Q: What does B2GP-PLYP-D3(BJ)//ωB97X-D3(BJ) give for the gas-phase dissociative ionization e⁻ + YH(tBu)2 → YH(tBu) + tBu⁺ + 2 e⁻ (remark: not checked against measurements)?
A: The thermochemical threshold at 0 K is 9.23 eV.

Q: What does CCSD(T)//ωB97X-D3(BJ) give for the gas-phase dissociative ionization e⁻ + TaCl3(OEt) → TaCl2(OEt) + Cl⁺ + 2 e⁻ (remark: not checked against measurements)?
A: The thermochemical threshold at 0 K is 17.03 eV.

Task: estimate the PBE0-D3(BJ)//ωB97X-D3(BJ) result for the gas-phase dissociative electron attachment e⁻ + AsMe2(tBu) → AsMe2 + tBu⁻ (remark: not checked against measurements).
Answer: thermochemical threshold at 0 K 2.54 eV

Q: What does CCSD(T)//ωB97X-D3(BJ) give for the gas-phase dissociative ionization e⁻ + Al(NEtMe)2 → Al(NEtMe) + NEtMe⁺ (rearranged) + 2 e⁻ (remark: not checked against measurements)?
A: The thermochemical threshold at 0 K is 7.25 eV.

Q: What does ωB97M-V//ωB97X-D3(BJ) give for the gas-phase dissociative ionization e⁻ + IrCp(NCMe) → IrCp + MeCN⁺ + 2 e⁻ (NCMe: acetonitrile) (remark: not checked against measurements)?
A: The thermochemical threshold at 0 K is 14.78 eV.

Task: estimate the PBE0-D3(BJ)//ωB97X-D3(BJ) result for the gas-phase ion-pair formation e⁻ + S(NMe2)2 → S(NMe2)⁻ + NMe2⁺ (rearranged) + e⁻ (remark: not checked against measurements).
Answer: thermochemical threshold at 0 K 6.81 eV

Task: estimate the CCSD(T)//ωB97X-D3(BJ) result for the gas-phase dissociative electron attachment e⁻ + SnMe2(OMe)2 → SnMe2(OMe) + OCH3⁻ (remark: not checked against measurements).
Answer: thermochemical threshold at 0 K 2.06 eV

Task: estimate the PBE0-D3(BJ)//ωB97X-D3(BJ) result for the gas-phase dissociative electron attachment e⁻ + YH(tBu)2 → Y(tBu)2 + H⁻ (remark: not checked against measurements).
Answer: thermochemical threshold at 0 K 2.33 eV